DFT results

Calculations on monoclinic GeSiN₂O (P2₁) with DFT-PBEsol yield a mean electron mass of 0.50 m_e.

Calculations on IrCo2 (P3m1) (-2% biaxial strain in the (0001) plane) with DFT-PBE yield a strain normal to the (0001) plane of 1.230 %.

Calculations on orthorhombic Fe₂CoPtNi₈ (Amm2) (-3.6% [001] uniaxial strain, lateral dimensions fixed) with DFT-PBEsol yield a density of states within about 0.4 eV of the Fermi level of 1.057 states/eV per atom, a spin polarisation near the Fermi level of -47.13 %, a largest spin moment on one atom of 2.722 μB, an energy relative to the unstrained cell of 19.76 meV/atom and a uniaxial stress, positive in tension of -16.71 GPa.

With HSE06@PBE, we obtain for orthorhombic GeSi₂N₄ (Imma) (+1.12% shear, axes [010] and [001]) a theoretical band gap of 3.1 eV.